Calculated properties

crystal  symmetry  system  method  remark  result
monoclinic hafnium oxide  -  substitutional S on the O site complexed with substitutional Ti on the Hf site (SO–TiHf), ground-state structure at each charge state q  DD-r2SCAN  its two charges lie on unlike sites or axes; not checked against measurements  (-1/0) CTL above the VBM 4.10 eV; shift per unit pressure of the (0/-1) defect level measured from the valence band edge, E_T − E_V -29 meV/GPa; pressure coefficient of E_C − ε(0/-1) 36 meV/GPa
m-zirconia  -  N interstitial (N(i)), total spin moment of 0 μB in the +5 charge state and 1 μB in the +4 charge state, with a metastable structure in the +5 charge state  HISS  one charge is never the lowest (negative U); an unsure charge correction; the host itself traps this carrier about as well; this method missed its lab check  (+4/+5) CTL above the VBM 0.72 eV; (+4/+5) CTL below the CBM 5.41 eV
monoclinic arsenic triselenide  -  substitutional Bi on the Se site (BiSe), site 4e (2 × As, mean bond length 2.45 Å)  G0W0 from r2SCAN + r2SCAN+rVV10 relaxation energies  spin-orbit coupling matters here, and is left out; a charge may not be stable; not converged with the cell's size; not checked against measurements  (+2/+3) CTL above the VBM 0.04 eV; (+1/+2) CTL above the VBM -0.01 eV
cubic yttrium oxide  Ia-3, No. 206  substitutional N on the O site complexed with substitutional Si on the Y site (NO–SiY), ground-state structure at each charge state q  r2SCAN  its two charges lie on unlike sites or axes; not checked against measurements  (-2/0) CTL above the VBM 4.15 eV; shift per unit pressure of the (0/-2) defect level measured from the valence band edge, E_T − E_V 48 meV/GPa; pressure coefficient of E_C − ε(0/-2) -20 meV/GPa
zincblende gallium arsenide  F-43m, No. 216  Rh interstitial (Rh(i)), spin magnetic moments of 2 and 1 μB in charge states +1 and 0, respectively  HSE06  -  (0/+1) CTL above the VBM 0.78 eV; (0/+1) CTL below the CBM 0.57 eV
ordered Ga0.5Al0.5Sb  P-4m2, No. 115  substitutional H on the Sb site (HSb), chemically ordered alloy  HSE06  spin-orbit coupling matters here, and is left out  (-2/0) CTL above the VBM 0.66 eV; (-2/0) CTL below the CBM 0.44 eV
4H-silicon carbide  -  substitutional As on the Si site complexed with a N interstitial (As(Si)–N(i)), ground-state structure at each charge state q  DD-r2SCAN  its two charges lie on unlike sites or axes; not checked against measurements  (0/+1) CTL above the VBM 1.82 eV; shift per unit pressure of the (+1/0) defect level measured from the valence band edge, E_T − E_V -8 meV/GPa; pressure coefficient of E_C − ε(+1/0) 11 meV/GPa
substitutional Fe on the B site (Fe_B) in freestanding monolayer h-BN  -  -  r2SCAN+rVV10  such values missed their lab check  (0/+1) CTL above the VBM -0.22 eV; (+1/0) transition level referenced to vacuum -6.26 eV; (-1/0) CTL above the VBM 3.33 eV; (0/-1) transition level referenced to vacuum -2.71 eV
one excess W atom in hydrogenated a-SiCN at 39 at.% H  -  ground-state site in each structural model, averaged over models  HSE06 on r2SCAN geometries  not checked against measurements; the glass is a bond-switching model  (+1/+2) CTL above the VBM 1.09 eV; (0/+1) CTL above the VBM 1.54 eV
ordered In0.75Al0.25As  P-43m, No. 215  substitutional Rh on the In site (RhIn), chemically ordered alloy  DD-RSH-CAM  spin-orbit coupling matters here, and is left out; less sure for a partly filled d or f shell; a charge may not be stable  (+1/+2) CTL above the VBM 0.02 eV; (+1/+2) CTL below the CBM 1.14 eV; (0/+1) CTL above the VBM 0.25 eV; (0/+1) CTL below the CBM 0.91 eV
sapphire (alumina)  -  substitutional C on the O site (CO), spin magnetic moments of 1 and 2 μB in charge states +1 and 0, respectively  HSE06  one charge is never the lowest (negative U)  (0/+1) CTL above the VBM 2.81 eV; (0/+1) CTL below the CBM 5.30 eV
ferroelectric lithium tantalate  R3c, No. 161  Pt interstitial (Pt(i))  r2SCAN with HSE06 band edges  a lower state may be missing; spin-orbit coupling matters here, and is left out; less sure for a partly filled d or f shell; the host's gap is unsure; the guest may have taken a host atom's site  (0/+2) CTL above the VBM 3.36 eV; (0/+2) CTL below the CBM 2.08 eV
Ge interstitial in a-Si4O5N2  -  ground-state site in each structural model, averaged over models  PBEsol on r2SCAN geometries  not checked against measurements; a learned potential made the glass  (0/+2) CTL above the VBM 1.40 eV
rhombohedral lanthanum aluminate  -  substitutional N on the O site complexed with the Al vacancy (NO–VAl), ground-state structure at each charge state q  HSE06  the pair may not be bound; not checked against measurements  (-3/+1) CTL above the VBM 2.58 eV
magnesium oxide  Fm-3m, No. 225  substitutional N on the O site complexed with substitutional Na on the Mg site (NO–NaMg), ground-state structure at each charge state q  r2SCAN  one charge would lose its carrier to a band; not checked against measurements  (0/+3) CTL above the VBM -0.18 eV; shift per unit pressure of the (+3/0) defect level measured from the valence band edge, E_T − E_V -36 meV/GPa; pressure coefficient of E_C − ε(+3/0) 97 meV/GPa
alpha-quartz silica  -  substitutional Hf on the Si site complexed with substitutional Zr on the Si site (HfSi–ZrSi), ground-state structure at each charge state q  r2SCAN  the pair may not be bound; one charge would lose its carrier to a band; not checked against measurements  (0/+1) CTL above the VBM -0.04 eV
ordered ZnSe0.25S0.75  P-43m, No. 215  substitutional Sb on the S site (SbS), chemically ordered alloy  r2SCAN with HSE06 band edges + a polaron self-interaction correction  may be too deep; the host's gap may be too narrow; this method missed its lab check  (-1/0) CTL above the VBM 1.48 eV; (-1/0) CTL below the CBM 1.56 eV
zircon-type ZrSiO4  -  substitutional W on the Si site (WSi)  HSE06  spin-orbit coupling matters here, and is left out; less sure for a partly filled d or f shell; the host's gap may be too narrow  (+1/+2) CTL above the VBM 3.47 eV; (+1/+2) CTL below the CBM 2.99 eV; (0/+1) CTL above the VBM 4.36 eV; (0/+1) CTL below the CBM 2.10 eV; (-1/0) CTL above the VBM 5.43 eV; (-1/0) CTL below the CBM 1.02 eV
Al2SbAs  P-4m2  Ta on Al's site, an ordered alloy  DD-RSH-CAM  spin-orbit coupling matters here, and is left out; less sure for a partly filled d or f shell  (0/+1) CTL above the VBM 0.57 eV; (0/+1) CTL below the CBM 0.86 eV
tetragonal germanium dioxide  -  Cu interstitial (Cu(i))  DD-RSH-CAM + a hydrogenic model with r2SCAN's band mass  a lower state may be missing; less sure for a partly filled d or f shell; the host's gap may be too wide; this method missed its lab check  (0/+1) CTL above the VBM 5.17 eV; (0/+1) CTL below the CBM 0.02 eV
alpha-bismuth telluride  -  substitutional Li on the Bi site (LiBi)  DD-RSH-CAM + a hydrogenic model with r2SCAN's band mass  spin-orbit coupling matters here, and is left out; this method missed its lab check  (-1/0) CTL above the VBM 0.00 eV; (-1/0) CTL below the CBM 0.70 eV; (-2/-1) CTL above the VBM 0.00 eV; (-2/-1) CTL below the CBM 0.70 eV
Pb_Sn in free-standing monolayer 1T-SnSe2  -  -  r2SCAN+rVV10  such values missed their lab check  (-1/0) CTL above the VBM 1.03 eV; (-1/0) CTL below the CBM 0.08 eV; (0/-1) transition level referenced to vacuum -5.31 eV; (-2/-1) CTL above the VBM 1.59 eV; (-2/-1) CTL below the CBM -0.48 eV; (-1/-2) transition level referenced to vacuum -4.75 eV
β-silicon nitride  -  substitutional Hf on the Si site complexed with Si on the N site (HfSi–SiN), ground-state structure at each charge state q  DD-r2SCAN  the pair may not be bound; not checked against measurements  (-1/0) CTL above the VBM 4.02 eV; shift per unit pressure of the (0/-1) defect level measured from the valence band edge, E_T − E_V 0 meV/GPa; pressure coefficient of E_C − ε(0/-1) 14 meV/GPa
zincblende gallium phosphide  -  substitutional Hf on the Ga site (HfGa), ground-state structure at each charge state q  r2SCAN  not checked against measurements  (0/+1) CTL above the VBM 1.26 eV; shift per unit pressure of the (+1/0) defect level measured from the valence band edge, E_T − E_V -9 meV/GPa; pressure coefficient of E_C − ε(+1/0) -10 meV/GPa